Formula	System	Method	Remark	Result
substrate-free ZrO2 film 8 cation layers thick, cut parallel to the (100) plane of the tetragonal P42/nmc crystal	planes indexed using lattice constants 3.6, 3.6, 5.2 Å, after adsorption of 1 HF on each face of the 37 Å² cell	PBEsol on r²SCAN+rVV10 geometries	not checked against measurements; rough, as the bare film leaves this phase	ΔE per adsorbed HF with respect to the clean film (negative when adsorption is favored) -1.795 eV
freestanding (011)-oriented HfO2 thin film 8 cation layers thick, cut from the ferroelectric orthorhombic Pca2_1 phase	polar axis along c, N-for-O substitution on the positive face and H⁺ adsorption on the negative face, 1 of each per 37 Å² cell	one-shot HSE06 on r²SCAN+rVV10 orbitals and geometries	not checked against measurements; rough, as the bare film leaves this phase	reaction energy per pair of surface charges added to the bare film, consuming NH3 and releasing H2O (negative = favorable) 2.208 eV
substrate-free Hf0.5Zr0.5O2 film 8 cation layers thick, cut parallel to the (112) plane of the tetragonal P42/nmc crystal	hkl for a 3.6 × 3.6 × 5.2 Å cell, Hf/Zr planes alternating, 2 × (O → 2 F) per face per 37 Å²	r²SCAN on r²SCAN+rVV10 geometries	not checked against measurements; rough, as the bare film leaves this phase	reaction energy relative to the bare film per O replaced by 2 F, consuming HF and releasing H2O (negative if favorable) -2.532 eV